First-principles data

Sb2O3 (P2_1/m) was studied in r2SCAN with spin-orbit coupling, where its spin splitting at the valence edge in r2SCAN equals 0.000 meV, its Rashba coefficient of the valence edge in r2SCAN equals 0.00 eV Å, its spin splitting at the conduction edge in r2SCAN equals 0.000 meV, its Rashba coefficient of the conduction edge in r2SCAN equals 0.00 eV Å and its valley splitting of the valence edge in r2SCAN equals 0.000 meV.

Within r2SCAN with spin-orbit coupling, WMoSe4 (P-6m2) is found to have a spin splitting at the valence edge in r2SCAN of 350 meV, a spin splitting at the conduction edge in r2SCAN of 20 meV and a valley splitting of the valence edge in r2SCAN of 350 meV.

BiSI (Pmmn) was studied in r2SCAN with spin-orbit coupling, where its spin splitting at the valence edge in r2SCAN equals 0.000 meV, its Rashba coefficient of the valence edge in r2SCAN equals 0.00 eV Å, its spin splitting at the conduction edge in r2SCAN equals 0.000 meV, its Rashba coefficient of the conduction edge in r2SCAN equals 0.00 eV Å and its valley splitting of the valence edge in r2SCAN equals 0.000 meV.

Within r2SCAN with spin-orbit coupling, Li2PbGeS4 (I-42m) is found to have a spin splitting at the valence edge in r2SCAN of 0.000 meV, a Rashba coefficient of the valence edge in r2SCAN of 0.02 eV Å, a spin splitting at the conduction edge in r2SCAN of 1376 meV and a valley splitting of the valence edge in r2SCAN of 0.000 meV.

Within r2SCAN with spin-orbit coupling, CsSn2IBr4 (I4/mcm) is found to have a spin splitting at the valence edge in r2SCAN of 0.000 meV, a Rashba coefficient of the valence edge in r2SCAN of 0.00 eV Å, a spin splitting at the conduction edge in r2SCAN of 0.000 meV, a Rashba coefficient of the conduction edge in r2SCAN of 0.00 eV Å and a valley splitting of the valence edge in r2SCAN of 0.000 meV.

Ba2PtCl2 (P-3m1) was studied in r2SCAN with spin-orbit coupling, where its spin splitting at the valence edge in r2SCAN equals 0.000 meV, its Rashba coefficient of the valence edge in r2SCAN equals 0.00 eV Å, its spin splitting at the conduction edge in r2SCAN equals 0.000 meV, its Rashba coefficient of the conduction edge in r2SCAN equals 0.00 eV Å and its valley splitting of the valence edge in r2SCAN equals 0.000 meV.

Within r2SCAN with spin-orbit coupling, Cs2Mg(TeO3)2 (R-3m) is found to have a spin splitting at the valence edge in r2SCAN of 0.000 meV, a Rashba coefficient of the valence edge in r2SCAN of 0.00 eV Å, a spin splitting at the conduction edge in r2SCAN of 0.000 meV, a Rashba coefficient of the conduction edge in r2SCAN of 0.00 eV Å and a valley splitting of the valence edge in r2SCAN of 0.000 meV.

K3TlF4 (Pm-3m) was studied in r2SCAN with spin-orbit coupling, where its spin splitting at the valence edge in r2SCAN equals 0.000 meV, its Rashba coefficient of the valence edge in r2SCAN equals 0.00 eV Å, its spin splitting at the conduction edge in r2SCAN equals 0.000 meV, its Rashba coefficient of the conduction edge in r2SCAN equals 0.00 eV Å and its valley splitting of the valence edge in r2SCAN equals 0.000 meV.

Cu2Ga2Se3S (C2) was studied in r2SCAN with spin-orbit coupling, where its spin splitting at the valence edge in r2SCAN equals 4 meV, its Rashba coefficient of the valence edge in r2SCAN equals 0.25 eV Å, its share of the valence edge's spins on one axis in r2SCAN equals 77 %, its overall share of the valence edge's spins on one axis in r2SCAN equals 77 % and its spin splitting at the conduction edge in r2SCAN equals 1 meV.

WPtIn4 (F222) was studied in r2SCAN with spin-orbit coupling, where its spin splitting at the valence edge in r2SCAN equals 100 meV, its spin splitting at the conduction edge in r2SCAN equals 70 meV and its valley splitting of the valence edge in r2SCAN equals 100 meV.

Hg3In2Te5Br2 (Imm2) was studied in r2SCAN with spin-orbit coupling, where its spin splitting at the valence edge in r2SCAN equals 41 meV, its Rashba coefficient of the valence edge in r2SCAN equals 1.29 eV Å, its share of the valence edge's spins on one axis in r2SCAN equals 96 %, its overall share of the valence edge's spins on one axis in r2SCAN equals 94 % and its spin splitting at the conduction edge in r2SCAN equals 32 meV.

Re2Se3S (P-1) was studied in r2SCAN with spin-orbit coupling, where its spin splitting at the valence edge in r2SCAN equals 0.000 meV, its Rashba coefficient of the valence edge in r2SCAN equals 0.00 eV Å, its spin splitting at the conduction edge in r2SCAN equals 0.000 meV, its Rashba coefficient of the conduction edge in r2SCAN equals 0.00 eV Å and its valley splitting of the valence edge in r2SCAN equals 0.000 meV.

GaSn2TaO8 (P2) was studied in r2SCAN with spin-orbit coupling, where its spin splitting at the valence edge in r2SCAN equals 3 meV, its Rashba coefficient of the valence edge in r2SCAN equals 0.01 eV Å, its spin splitting at the conduction edge in r2SCAN equals 0.000 meV, its Rashba coefficient of the conduction edge in r2SCAN equals 0.03 eV Å and its valley splitting of the valence edge in r2SCAN equals 0.000 meV.

TlPbSeF (R3m) was studied in r2SCAN with spin-orbit coupling, where its spin splitting at the valence edge in r2SCAN equals 68 meV, its Rashba coefficient of the valence edge in r2SCAN equals 1.00 eV Å, its share of the valence edge's spins on one axis in r2SCAN equals 50 %, its spin splitting at the conduction edge in r2SCAN equals 5 meV and its Rashba coefficient of the conduction edge in r2SCAN equals 0.26 eV Å.

Within r2SCAN with spin-orbit coupling, Tl2HgI4 (I-42m) is found to have a spin splitting at the valence edge in r2SCAN of 5 meV, a Rashba coefficient of the valence edge in r2SCAN of 0.22 eV Å, a share of the valence edge's spins on one axis in r2SCAN of 50 %, an overall share of the valence edge's spins on one axis in r2SCAN of 50 % and a spin splitting at the conduction edge in r2SCAN of 7 meV.

Tl2HgBr4 (P4/mmm) was studied in r2SCAN with spin-orbit coupling, where its spin splitting at the valence edge in r2SCAN equals 0.000 meV, its Rashba coefficient of the valence edge in r2SCAN equals 0.00 eV Å, its spin splitting at the conduction edge in r2SCAN equals 0.000 meV, its Rashba coefficient of the conduction edge in r2SCAN equals 0.00 eV Å and its valley splitting of the valence edge in r2SCAN equals 0.000 meV.